Computed values

solid Al(hmds)2(C7H13N)H (C7H13N has SMILES C1CN2CCC1CC2), hypothetical P-1 molecular crystal with 2 formula units in the primitive cell, packing taken from the Ga analog / rev-vdW-DF2 / average Al-N bond distance: 1.928 Å / shortest intermolecular d(H···H): 2.08 Å / minimum intermolecular C–H distance: 2.71 Å / shortest intermolecular d(C···C): 3.58 Å